First-principles data

La2Ni4PdSi3 (lanthanum nickel palladium silicide) (P-4m2) / SevenNet-l3i5 (machine-learned potential) / elastic constant C44 21.20 GPa / Poisson's ratio νH in the Hill approximation 0.398 / longitudinal wave velocity of the polycrystalline aggregate 4.647 km/s / polycrystalline transverse sound velocity 1.916 km/s / θD^el 254.6 K
Ru-Co-Cu compound RuCo4Cu4 (I4/mmm) / SevenNet-l3i5 (machine-learned potential) / elastic constant C44 119.1 GPa / Poisson's ratio νH in the Hill approximation 0.360 / longitudinal wave velocity of the polycrystalline aggregate 5.843 km/s / polycrystalline transverse sound velocity 2.735 km/s / θD^el 405.4 K
CaAgPb2 (P4/nmm) / HSE12 / elastic constant C44 7.26 GPa / Poisson's ratio νH in the Hill approximation 0.384 / longitudinal wave velocity of the polycrystalline aggregate 2.557 km/s / polycrystalline transverse sound velocity 1.109 km/s / θD^el 124.5 K
Ga3Al3P4N2 (P3m1) / PET-OMAD-S (machine-learned potential) / elastic constant C44 41.79 GPa / Poisson's ratio νH in the Hill approximation 0.293 / calculated Vickers hardness (empirical relation) 7.285 GPa / longitudinal wave velocity of the polycrystalline aggregate 6.726 km/s / polycrystalline transverse sound velocity 3.637 km/s / θD^el 472.1 K
Mo3Te4 (molybdenum telluride) (R-3) / r2SCAN / elastic constant C44 28.29 GPa / Poisson's ratio νH in the Hill approximation 0.322 / longitudinal wave velocity of the polycrystalline aggregate 2.778 km/s / polycrystalline transverse sound velocity 1.422 km/s / θD^el 159.3 K
Cd2Zn2Se3Te (P3m1) / PET-OMat-S (machine-learned potential) / elastic constant C44 16.28 GPa / Poisson's ratio νH in the Hill approximation 0.326 / longitudinal wave velocity of the polycrystalline aggregate 3.588 km/s / polycrystalline transverse sound velocity 1.825 km/s / θD^el 200.0 K
Ta2Ga (I4/mmm), on the lattice of Ta2Cd / PET-OMat-S (machine-learned potential) / elastic constant C44 72.57 GPa / Poisson's ratio νH in the Hill approximation 0.276 / longitudinal wave velocity of the polycrystalline aggregate 3.819 km/s / polycrystalline transverse sound velocity 2.125 km/s / θD^el 263.6 K
LaKF4 (lanthanum potassium fluoride) (P4/mmm) / PET-MAD-S 1.6 (machine-learned potential) / elastic constant C44 25.63 GPa / Poisson's ratio νH in the Hill approximation 0.271 / longitudinal wave velocity of the polycrystalline aggregate 4.939 km/s / polycrystalline transverse sound velocity 2.769 km/s / θD^el 356.5 K
La-Rh-In-Sn compound La3RhIn3Sn2 (P-62m) / PET-MAD-S 1.6 (machine-learned potential) / elastic constant C44 35.45 GPa / Poisson's ratio νH in the Hill approximation 0.286 / longitudinal wave velocity of the polycrystalline aggregate 3.455 km/s / polycrystalline transverse sound velocity 1.892 km/s / θD^el 209.4 K
Sc5SeO4 (R-3m) / MACE-MPA-0 (machine-learned potential) / elastic constant C44 87.98 GPa / Poisson's ratio νH in the Hill approximation 0.273 / longitudinal wave velocity of the polycrystalline aggregate 7.797 km/s / polycrystalline transverse sound velocity 4.356 km/s / θD^el 616.5 K
In6NP4As (P3m1) / GFN1-xTB (tight binding) / elastic constant C44 14.31 GPa / Poisson's ratio νH in the Hill approximation 0.353 / calculated Vickers hardness (empirical relation) 3.126 GPa / longitudinal wave velocity of the polycrystalline aggregate 4.293 km/s / polycrystalline transverse sound velocity 2.047 km/s / θD^el 233.6 K
YPt3Ge (yttrium platinum germanide) (P4mm) / MACE-MPA-0 (machine-learned potential) / elastic constant C44 36.27 GPa / Poisson's ratio νH in the Hill approximation 0.329 / longitudinal wave velocity of the polycrystalline aggregate 3.630 km/s / polycrystalline transverse sound velocity 1.834 km/s / θD^el 230.6 K